Within r2SCAN+rVV10, initially bare Au(100), after adsorbing 0.7 F per nm² (1.34 nm² cell) (remark: from a provisional projection) is found to have a mean ICOHP of the intact back bonds to Au before the modification (surface Au bonded to 1 F of the added atoms) of -0.71 eV and a mean ICOHP of the intact back bonds to Au after the modification (surface Au bonded to 1 F of the added atoms) of -0.65 eV.